{"formula": "CaMg2S3", "sg": "Immm", "xc": "GW (G₀W₀@r²SCAN)", "calculated band gap [eV]": 4.89}
{"formula": "Hf2Sn", "sg": "I4/mcm, No. 140", "xc": "r²SCAN+SOC", "electronic density of states near the Fermi level (within about 0.2 eV) [states/eV per atom]": 0.333}
{"formula": "FrPtF6", "sg": "R-3m, No. 166", "case": "+2% biaxial strain parallel to (0001), zero out-of-plane strain", "xc": "PBEsol", "lowest zone-center optical phonon frequency (negative if imaginary) [cm-1]": 33.33}
{"formula": "CuAlTe2", "sg": "I-42d", "case": "-1.5% biaxial strain in the (100) plane", "xc": "r2SCAN", "average volume per atom [Å³/atom]": 27.0}
{"formula": "AgAlSiO4", "sg": "I-4", "xc": "MACE-MPA-0 (machine-learned potential)", "C44 [GPa]": 36.15, "Poisson's ratio (Hill)": 0.301, "aggregate compressional wave velocity VP [km s⁻¹]": 5.367, "shear sound speed (polycrystalline) [km s⁻¹]": 2.861, "Debye temperature ΘD from the average sound velocity [K]": 393.1}
{"formula": "Ti6PdPt", "sg": "Pm-3", "case": "+2.25% biaxial strain in the (110) plane", "xc": "EAM (force field)", "average volume per atom [Å³/atom]": 17.6}
{"formula": "anatase-type TaNO", "case": "+1.5% biaxial strain parallel to (001), zero out-of-plane strain", "xc": "PBEsol", "strain energy Es [meV per atom]": 10.68, "average in-plane normal stress (+ tensile, − compressive) [GPa]": 8.477}
{"formula": "Ba2HfSe4", "sg": "I4/mmm", "case": "+0.5% biaxial strain in the (001) plane", "xc": "HSE06", "average volume per atom [Å³/atom]": 31.4}
{"formula": "Na2Fe2OTe2", "sg": "I4/mmm", "case": "on the lattice of Na2Fe2OSe2", "xc": "PBEsol+DMFT", "largest long-lived d-shell local moment in the paramagnetic state [μ_B]": 3.214, "maximum equal-time d-shell moment [μ_B]": 3.304}
{"formula": "AgZrZn2", "sg": "Amm2, No. 38", "xc": "PET-OMAD-S (machine-learned potential)", "formation energy per atom [eV per atom]": -0.16}
{"formula": "AlGaP2O8", "sg": "C2, No. 5", "xc": "r2SCAN", "calculated band gap [eV]": 5.75}
{"formula": "Sn5GeSi3C3", "sg": "P31m, No. 157", "xc": "r2SCAN", "average volume per atom [Å³/atom]": 20.6}
{"formula": "Ru3Zn", "sg": "P4/mmm", "xc": "r²SCAN+SOC", "electronic density of states near the Fermi level (within about 0.2 eV) [states/eV per atom]": 1.100}
{"formula": "TaTi5Rh2", "sg": "P-4m2, No. 115", "xc": "OFR2", "remark": "doubtful: it includes the strain energy of another functional's geometry", "formation energy per atom [eV per atom]": -0.40}
{"formula": "AuIn4", "sg": "Ccce", "xc": "r2SCAN", "electronic density of states near the Fermi level (within about 0.4 eV) [states/eV per atom]": 0.376, "highest Γ-point phonon frequency of the simulation cell [cm-1]": 140.0}
{"formula": "Hf3SSe2Te3", "sg": "P3m1, No. 156", "xc": "r2SCAN", "electronic density of states near the Fermi level (within about 0.2 eV) [states/eV per atom]": 0.140}
{"formula": "RbAlCl6", "sg": "P1, No. 1", "xc": "vdW-DF3-opt1", "calculated band gap [eV]": 2.62}
{"formula": "InSbO3", "sg": "R3m, No. 160", "case": "external pressure of 6 GPa", "xc": "LDA", "average volume per atom [Å³/atom]": 14.4}
{"formula": "SrGeSn2O6", "sg": "Imm2, No. 44", "xc": "MACE-MPA-0 (machine-learned potential)", "average volume per atom [Å³/atom]": 14.0}
{"formula": "TaMoCo6", "sg": "P-6m2, No. 187", "case": "keeping the TaMoRh6 lattice", "xc": "PBEsol+SOC", "remark": "doubtful", "electronic density of states near the Fermi level (within about 0.2 eV) [states/eV per atom]": 1.019, "maximum site-projected spin moment [μ_B]": 0.688, "largest magnitude of the atomic orbital moment μL [μ_B]": 0.040}
{"formula": "BaSrGa2Sn2", "sg": "P4mm, No. 99", "xc": "HSE06", "average volume per atom [Å³/atom]": 31.3}
{"formula": "BaNb2O6", "sg": "C2/m, No. 12", "xc": "SevenNet-l3i5 (machine-learned potential)", "lowest zone-center optical phonon frequency (negative if imaginary) [cm-1]": 79.99}
{"formula": "Ca2SnGeSe4", "sg": "P2/m", "case": "-1.5% biaxial strain in the (001) plane", "xc": "r2SCAN", "remark": "doubtful", "⟨ε∞⟩": 9.168, "n∞ (orientational average)": 3.028}
{"formula": "Mg2LaAg", "sg": "F-43m", "xc": "r2SCAN", "electronic density of states near the Fermi level (within about 0.2 eV) [states/eV per atom]": 0.516, "avg. Fermi velocity vF [10⁵ m/s]": 3.584, "shear modulus (VRH average) [GPa]": 20.11, "isotropic Young's modulus in the Voigt–Reuss–Hill (VRH) scheme [GPa]": 53.00, "C11 [GPa]": 69.23, "C12 [GPa]": 38.14}
{"formula": "Ba3GaO", "sg": "Pm-3m, No. 221", "xc": "TPSS", "calculated band gap [eV]": 0.00}
{"formula": "NaAg2AlCl6", "sg": "R3, No. 146", "xc": "GW (G₀W₀@r²SCAN)", "calculated band gap [eV]": 5.12}
{"formula": "Lu2In3Ga3N8", "sg": "P3m1", "xc": "HSE06", "remark": "without LO-TO splitting", "highest phonon wavenumber at q = 0 (without LO–TO splitting) [cm-1]": 716}
{"formula": "CaMgSi3", "sg": "Pmn21", "xc": "LDA", "average volume per atom [Å³/atom]": 21.7}
{"formula": "In2GaAl3P6", "sg": "P-4m2", "xc": "HSE06", "calculated minimum direct band gap [eV]": 2.379}
{"formula": "W6PbGe2P3", "sg": "Cmm2, No. 35", "xc": "PET-OMAD-S (machine-learned potential)", "shear sound speed (polycrystalline) [km s⁻¹]": 2.820, "Debye temperature ΘD from the average sound velocity [K]": 371.0}
{"formula": "Sr3Si5", "sg": "P-62m, No. 189", "xc": "r2SCAN", "intrinsic resistivity at 300 K [uOhm cm]": 83.7}
{"formula": "Sn6S5Se", "sg": "C2/m, No. 12", "xc": "r2SCAN", "average nearest-neighbor distance at the 6-coordinate Sn site [Å]": 2.927}